First-principles data

crystal	case	theory	remark	thermochemical threshold E_th(0 K) [eV]
the gas-phase dissociative electron attachment e⁻ + S2Cl2 → SSCl⁻ + Cl	parent molecule: disulfur dichloride	B2GP-PLYP-D3(BJ)//ωB97X-D3(BJ)	not checked against measurements; a ground state's spin is unsure	-0.18